IrNi5Zn6 in Cmmm, no. 65 by DFT-r2SCAN -> absorption of a small sphere in water (400 to 700 nm) 23 μm²/μm³, absorption of a small sphere in water (700 to 1350 nm) 5.6 μm²/μm³
AuPt2Zn in R-3m, no. 166 by DFT-r2SCAN -> formation energy -0.28 eV/atom
Pd4PtTi5 in P4/mmm, no. 123 by DFT-r2SCAN -> states at the Fermi level per eV per atom of its element (Ti 3d) 1.08, states at the Fermi level per eV per atom of its element (Pd 4d) 0.23, states at the Fermi level per eV per atom of its element (Pt 5d) 0.25
Ac2K3PrSe6 in C2/m, no. 12 by r2SCAN+rVV10 (remark: 4f levels left out) -> computed band gap 2.57 eV
ordered VW1.5Mo0.5 in C2/m, no. 12 by DFT-r2SCAN -> mean Bader charge (V) 0.60 e, mean Bader charge (W) -0.30 e, mean Bader charge (Mo) -0.30 e
AgBi2S5Sb in Cmc2_1, no. 36 by r2SCAN+rVV10 -> electron mass (along a) 0.18 m_e, electron mass (along c) 0.36 m_e, electron mass (along b) 0.70 m_e
IF3 in Pnma by r2SCAN+rVV10 -> elastic constant (C44) 8.8 GPa, elastic constant (C55) 5.6 GPa, elastic constant (C66) 5.6 GPa
InLa2O6Pd in P2_1/c, no. 14 by DFT-r2SCAN -> distance to the next valence band of its spin 0.00 eV